Dissolved Ta in vanadium(III) nitride (P-6m2, No. 187) (rich limits set by the pure elements or spontaneous vacancies, ignoring other compounds) was studied in r2SCAN meta-GGA (remark: this method missed its lab check), where its equilibrium activation energy of diffusion by V vacancies, from its most stable site (V-rich) equals 7.16 eV and its equilibrium activation energy of diffusion by V vacancies, from its most stable site (N-rich) equals 4.45 eV.